First-principles data

Formula & Space group & Theory & Remark & Incompressibility [GPa] & measured \\
\hline
Hf4Mo & R-3m & PET-OMat-S (machine-learned potential) & - & 113 & - \\
Ti$_2$IrGe$_2$ & P4/mbm & MACE-MPA-0 (machine-learned potential) & - & 182 & - \\
Nb$_4$Al$_3$Mo$_2$ & P-3m1 & r2SCAN & - & 177 & - \\
XeN$_2$O$_4$F$_2$ & P-1 & rVV10 & - & 13 & - \\
PbSe & P6$_3$mc & rev-vdW-DF2 & - & 23 & PbSe (cubic, Fm-3m): bulk modulus = 47.7 GPa (from single-crystal elastic constants) \\
Sr4Zn3Ga & Pmm2 & HSE06 & - & 25 & - \\
Cu$_2$NiSn$_3$ & Cmmm & r2SCAN & - & 97 & - \\
kesterite Cu$_2$ZnSiS$_4$ & I-4 & HSE12s & - & 77 & - \\
Y3Os2Au & P4/mmm & SG4 & - & 121 & - \\
MgLaZn$_2$In & C2 & MACE-MPA-0 (machine-learned potential) & - & 58 & - \\
In2AgSb & P4/mmm & HSE06 & - & 51 & - \\
YAu & Cmcm & r2SCAN & - & 89 & - \\
Hf$_3$ZrC$_2$Te$_2$ & P3m1 & MACE-MPA-0 (machine-learned potential) & - & 162 & - \\
VNiSi & P-62m & r2SCAN & not the ground state & 194 & - \\
LiNbRhAl & F-43m & MACE-MPA-0 (machine-learned potential) & - & 164 & - \\
ordered Zn$_{0.6}$Hg$_{0.4}$Se & R3m & SevenNet-l3i5 (machine-learned potential) & - & 50 & - \\
Ca$_2$LuPd$_7$P$_3$ & I-4m2 & MACE-MPA-0 (machine-learned potential) & - & 102 & - \\
cubic BiIrTi$_6$ & #200 & HISS & - & 161 & - \\
Mg$_2$Cd$_3$S$_3$Te$_2$ & R3m & PBEsol & - & 48 & - \\
ordered CdSe$_{0.5}$Te$_{0.5}$ & R3m & PBEsol & - & 46 & - \\
ordered Hf$_{0.25}$Ti$_{0.75}$S$_2$ & C2/m & MACE-MPA-0 (machine-learned potential) & doubtful: it relaxed to a cell whose proportions differ from the given one's by over 8% & 78 & - \\
Zr6RuIn2 & P-62m & r2SCAN & - & 106 & - \\
Cd3Sn3Se4Te2 & C2/m & PET-OMAD-S (machine-learned potential) & - & 56 & - \\
Mg$_2$TiHg & P4/mmm & PBEsol & - & 74 & - \\